[HSE] orthorhombic barium magnesium tetrafluoride (BaMgF4) (#36), (010) surface, 21.9 Å thick: surface energy = 0.32 J/m²
[r²SCAN] monoclinic Zn3Al2Sn3N8 (#6), neutral nitrogen vacancy (V_N) (site 3 of 8), 32-atom supercell, referenced to the pure elements: formation energy = 2.65 eV
[SCAN+rVV10] MoSi2-type Ti2Pd (I4/mmm), Sc substituting for Ti, 1 in 18 (remark: doubtful: it includes the strain energy of another functional's geometry): substitution energy = 0.20 eV
[r²SCAN] monoclinic NbW4Mo (#12), tantalum dopant on a tungsten site (Ta_W) (next to 2 Mo, 1 Nb and 5 W), 1 of 24 replaced: substitution energy = -0.27 eV